Computed values

cesium gold antimonide (Cs2AuSb) in Cmcm / PBEsol / energy of formation: -0.50 eV/atom
Pd2Ag3 intermetallic in C2/m / PBEsol (remark: without LO-TO splitting) / top optical phonon: 184 cm-1
BaGa2Se2Te2 in Cccm / HSE06 / calculated smallest direct gap: 1.952 eV / hole mass (harmonic mean over directions): 0.628 m_e / shear modulus (Hill average): 14.24 GPa / Young's modulus (Hill average): 35.82 GPa / Poisson's ratio (Hill average): 0.258 / longitudinal speed of sound in a polycrystal: 2.969 km/s
CaTe in F-43m, at 1.5 GPa / r²SCAN (remark: without LO-TO splitting) / top optical phonon: 192 cm-1